Computed values

| crystal | space group | case | functional | remark | result |
|---|---|---|---|---|---|
| NiLaCa | Immm | - | r2SCAN+rVV10 | - | D_calc 4.56 g/cm^3 |
| TiZr₃Mg | C2/m | - | r²SCAN | - | density of states at the Fermi level 0.83 per eV per atom |
| Ta3VMo | C2/m | - | r²SCAN | - | average volume per atom 16.8 Å³/atom |
| RhMnTiHf | F4̄3m | - | r²SCAN | - | CIELAB lightness 81; a* 1; CIE 1976 b* coordinate -3; C*ab 3 |
| Ir₃U | Pm3̄m | - | r²SCAN | - | enthalpy of formation -0.67 eV per atom |
| Nb₅Ta₂ | I4/mmm | - | r²SCAN | metallic, and in good metals electrons carry most of the heat | K/μ 6.10; longitudinal speed of sound 4.52 km/s; shear sound velocity 1.66 km/s; mean sound velocity vm 1.88 km/s; T_Debye 214 K; minimum lattice thermal conductivity κ_min 0.63 W/mK |
| AmNa₆O₆ | R3̄ | - | r²SCAN | - | Na-site Vzz -1.78 ×10²¹ V/m²; asymmetry parameter of the electric field gradient at Na 0.71; absolute value of the nuclear quadrupole coupling constant of sodium 4.48 MHz; highest-frequency Na NQR line 2.42 MHz; O-site Vzz 5.53 ×10²¹ V/m²; asymmetry parameter of the electric field gradient at O 0.56 |
| SnMgSb | Cm | 119Sn nuclear gamma resonance (NGR) spectrum | r2SCAN+rVV10 | - | average isomer shift relative to CaSnO₃ or SnO₂ 2.11 mm/s |
| AlMnKO₄ | P2/m | - | HSE06 | - | largest sphere-integrated Mn moment magnitude 2.68 Bohr magnetons |
| GaRhMg₃ | Cmcm | - | r²SCAN | - | imaginary part of the dielectric constant due to interband transitions at 0.5 eV 40; imaginary part of the dielectric constant due to interband transitions at 0.75 eV 34; imaginary part of the dielectric constant due to interband transitions at 1 eV 33; imaginary part of the dielectric constant due to interband transitions at 1.25 eV 34; imaginary part of the dielectric constant due to interband transitions at 1.5 eV 29; imaginary part of the dielectric constant due to interband transitions at 2 eV 20 |
| PdAgO₂ | Pmmm | - | r²SCAN | - | enthalpy of formation -0.40 eV per atom |
| PtYGe₂ | Immm | - | r²SCAN | - | Drude plasma frequency 3.41 eV; Fermi-surface rms average of vF 5.60 ×10⁵ m/s; ρλ 25.7 ×10⁻¹⁶ Ω m²; lowest Drude plasma frequency 2.42 eV; largest intraband plasma frequency 4.15 eV; ρ0λ along the best axis 18.5 ×10⁻¹⁶ Ω m² |
| C₇H₁₁ClN₂OS | C2 | - | r2SCAN+rVV10 | - | electron band mass 20.00 mₑ |
| RhCo₃La₂As₄ | P4̄m2 | - | r²SCAN | - | orbital-resolved DOS at EF for La 5d (eV⁻¹ per La atom) 0.42; orbital-resolved DOS at EF for La 4f (eV⁻¹ per La atom) 0.077; orbital-resolved DOS at EF for Co 3d (eV⁻¹ per Co atom) 0.61; orbital-resolved DOS at EF for Rh 4d (eV⁻¹ per Rh atom) 0.43; orbital-resolved DOS at EF for As 4s (eV⁻¹ per As atom) 0.018; orbital-resolved DOS at EF for As 4p (eV⁻¹ per As atom) 0.21 |
| Cu₂MgSrGe₂ | P3̄m1 | - | r²SCAN | - | resistivity × MFP, worst axis 18.9 ×10⁻¹⁶ Ω m² |
| CsCrC₂O₆ | R3̄ | - | r2SCAN+U | - | Curie point 15 K; mean-field estimate of the ordering temperature 30 K; asymptotic Curie temperature 30 K; spin-wave bandwidth 7.7 meV |
| Sn₃Pd₂NiLa₃ | P6̄2m | - | r²SCAN | - | absolute value of the nuclear quadrupole coupling constant of nickel 12.1 MHz; highest-frequency Ni NQR line 6.03 MHz; Pd-site Vzz 15.2 ×10²¹ V/m²; asymmetry parameter of the electric field gradient at Pd 0.00; absolute value of the nuclear quadrupole coupling constant of palladium 242 MHz; highest-frequency Pd NQR line 72.7 MHz |
| Sr2RhIrO6 | C2/m | - | r²SCAN | - | elastic tensor component C44 69.0 GPa; elastic tensor component C55 77.4 GPa; elastic tensor component C66 89.8 GPa; elastic tensor component C15 2.8 GPa; elastic tensor component C25 3.1 GPa; elastic tensor component C35 1.7 GPa |
| BiY₂CaO₆ | R3 | - | r2SCAN shifted to the HSE06 gap | - | refractive index at 589 nm (E ⊥ c) 2.35; refractive index along the c axis at 589 nm 2.13 |
| ZnAg₃Ca₂ | Cm | - | r²SCAN | - | bandwidth of hyperbolic dispersion 0.00 eV; mean imaginary part of the interband dielectric function from 800 to 2500 nm 31 |
| C₁₄H₈AuFeN₇ | C2/m | - | r2SCAN+rVV10 | - | N 2p PDOS per atom integrated over occupied states 3.4; band center ε_2p − E_VBM of occupied N states -5.43 eV; H 1s PDOS per atom integrated over occupied states 0.6; band center ε_1s − E_VBM of occupied H states -6.94 eV |
| CdCu₂I₂Br₂ | P2 | - | r2SCAN+rVV10 | - | electron effective mass at 4° from [101] 0.27 mₑ; effective mass of electrons in the plane perpendicular to that direction 0.26 mₑ |
| ordered Ba₀.₅Sr₀.₅Ga₀.₅Al₀.₅ | Amm2 | - | r²SCAN | - | CIELAB lightness 70; a* 0.00; CIE 1976 b* coordinate 2; C*ab 2 |
| InNb4Te4Se4 | R3m | - | r2SCAN+rVV10 | - | K/μ 3.31; longitudinal speed of sound 3.54 km/s; shear sound velocity 1.64 km/s; mean sound velocity vm 1.85 km/s; T_Debye 185 K; minimum lattice thermal conductivity κ_min 0.43 W/mK |
| CsBa2PuO6 | P21/c | - | r2SCAN shifted to the HSE06 gap | - | refractive index at 589 nm at 21° to the c axis 2.08; refractive index along the b axis at 589 nm 2.08; principal refractive index at 589 nm (12° from a) 2.11 |
| La₄AsTe₇ | P4̄m2 | - | r2SCAN+rVV10 | - | average volume per atom 30.9 Å³/atom |
| WCoPb₂O₆ | C2/m | - | r2SCAN+U | - | average net Bader charge per Pb atom 1.47 e; average net Bader charge per Co atom 1.46 e; average net Bader charge per W atom 3.15 e; average net Bader charge per O atom -1.26 e |
| Nb₂HfB₄ | Immm | - | r²SCAN | - | theoretical electronic band gap 0.00 eV |
| InRuCoTa | F4̄3m | - | r²SCAN | - | unscreened Drude ħω_p 2.89 eV; first (lowest) plasmon energy 14.90 eV; solar absorptance of an opaque sample 50 %; luminous transmittance of a 10 nm thick film 18 %; mean imaginary part of the interband dielectric function from 800 to 2500 nm 18 |
| RbK2Hg2Br7 | I4/mmm | - | r2SCAN+rVV10 | - | theoretical direct gap Eg,dir with spin-orbit coupling included 1.18 eV |
| InAuSc₂ | Fm3̄m | - | r²SCAN | - | Sc 3d PDOS per atom integrated over occupied states 1.8; occupied Sc 3d band center relative to the Fermi level -2.09 eV; Au 5d PDOS per atom integrated over occupied states 9.6; occupied Au 5d band center relative to the Fermi level -5.02 eV; In 5s PDOS per atom integrated over occupied states 1.3; occupied In 5s band center relative to the Fermi level -6.11 eV |
| La2Cu5Si3 | Ibam | - | r²SCAN | - | reflectivity for light of wavelength 450 nm 42 %; reflectivity for light of wavelength 550 nm 41 %; reflectivity for light of wavelength 633 nm 48 %; reflectivity for light of wavelength 650 nm 51 % |